First-principles data

Crystal  Case  Theory  Remark  ²⁹Si isotropic hyperfine coupling constant [MHz]  Anisotropic ²⁹Si hyperfine constant b (A∥ = a + 2b) [MHz]
Si  iron at a substitutional site, charge 0, spin 2, about Cs symmetry, nucleus: Si with 3 Si at 2.33 to 2.37 Å and 1 Fe at 2.39 Å, 2.39 Å from the atom with the most spin, mean of 2 alike  HSE06 hybrid DFT  the isotropic part lacks core polarization  -5.06  -2.29
4H-CSi  iron at the silicon position, 4H polytype, charge +2, spin 1, on the hexagonal site of Si, about C3v symmetry, nucleus: Si with 4 C at 1.87 to 1.93 Å, 3.11 Å from the atom with the most spin, mean of 3 alike  DD-PBE0 on HSE06 geometries  may be spin-contaminated; the isotropic part lacks core polarization  -6.96  -1.34